Computed values

Q: What does r2SCAN+rVV10 give for 2H-WS2 (space group P63/mmc) with V replacing 2% of the W atoms (3.7×10²⁰ cm⁻³) (bulk layered crystal, periodic array of neutral dopants, at the undoped r2SCAN+rVV10 lattice, site symmetry -6m2) (remark: not checked against measurements)?
A: The mean nearest-neighbor distance of V is 2.358 Å, the displacement of V from the lattice site is 0.00 Å and the mean nearest-neighbor distance of the replaced atom in the undoped host is 2.409 Å.